First-principles data

beta-Ge3N4 (P63/m); optB88-vdW; calculated widest gap near the Fermi level 2.127 eV; calculated gap between filled and empty levels 2.127 eV
ordered Hf0.75Zr0.25S2 (C2/m, #12); LDA; calculated widest gap near the Fermi level 0.670 eV; calculated gap between filled and empty levels 0.670 eV
GeSi6 (Cm, #8), neutral silicon vacancy (site 1 of 12), supercell size: 42 atoms, chemical potential limit: Si-rich; r²SCAN (remark: doubtful); formation energy 3.15 eV
fcc Ti, neutral titanium self-interstitial, 27-atom supercell, elemental reference states; revTPSS (remark: doubtful: it includes the strain energy of another functional's geometry); formation energy 3.25 eV
Pb4SnSeTe4 (R3m, #160); PET-OMAD-S (machine-learned potential); volume 31.9 Å³ per atom
NbMoTaVS8 (Pmmm); SevenNet-l3i5 (machine-learned potential); formation energy -0.70 eV per atom
ordered Ga0.25In0.75N (P3m1, #156), carbon atom occupying a nitrogen lattice site (site 3 of 4), x_C = 25%; r²SCAN (remark: doubtful); net spin moment of the cell 0.268 μB; largest spin moment on one atom 0.130 μB
K2PtC2 (potassium platinum carbide) (P-3m1, #164), (11-20) facet, 5.1 Å thick layer; r²SCAN; mean distance to the nearest neighbour 2.003 Å; distance between the film's outermost nuclei 3.220 Å; shortest distance between two atoms 1.262 Å